Calculated properties

an anti-K2NiF4-type Bi2Ca4O(100) slab (film thickness 4.7 Å) was studied in r²SCAN (remark: doubtful: it includes the strain energy of another functional's geometry), where its specific surface energy equals 0.75 J/m^2.
a monoclinic Al2Ga2InAs5(010) slab in Cm, no. 8 (film thickness 4.1 Å) was studied in PET-OMAD-S (machine-learned potential), where its specific surface energy equals 0.58 J/m^2.
The (010) surface of HfMoP2 in Imm2 (3.4 Å film) was studied in PET-MAD-S 1.6 (machine-learned potential), where its specific surface energy equals 2.06 J/m^2.
Within r²SCAN, an orthorhombic Al3NPAs(010) slab in Imm2, no. 44 (film thickness 5.5 Å) is found to have a specific surface energy of 1.02 J/m^2.
Within PET-MAD-S 1.6 (machine-learned potential), an orthorhombic BiMg2(010) slab in Amm2, no. 38 (film thickness 5.3 Å) is found to have a specific surface energy of 0.50 J/m^2.
a trigonal AlInBAs3(11-20) slab in P3m1, no. 156 (film thickness 5.9 Å) was studied in MACE-MPA-0 (machine-learned potential), where its specific surface energy equals 0.19 J/m^2.
Within PET-OMAD-S (machine-learned potential), the (100) surface of HfTiN2 in P4/nmm (6.3 Å film) is found to have a specific surface energy of 2.85 J/m^2.
The (10-10) surface of Sc2Pb in P63/mmc (13.3 Å film) was studied in SevenNet-0 (machine-learned potential), where its specific surface energy equals 1.05 J/m^2.
Within MACE-MPA-0 (machine-learned potential), a monoclinic MoNb(100) slab in P2/m, no. 10 (film thickness 3.7 Å) is found to have a specific surface energy of 2.48 J/m^2.
The (100) surface of Ti2W3 in C2/m (19.3 Å film) was studied in GGA-PBE (remark: doubtful: it includes the strain energy of another functional's geometry), where its specific surface energy equals 3.34 J/m^2.
a trigonal In3AgNi(11-20) slab in P3m1, no. 156 (film thickness 7.0 Å) was studied in PET-OMat-S (machine-learned potential), where its specific surface energy equals 0.58 J/m^2.
The (10-11) surface of PdIr in R-3m (4.7 Å film) was studied in RPBE (remark: doubtful: it includes the strain energy of another functional's geometry), where its specific surface energy equals 1.96 J/m^2.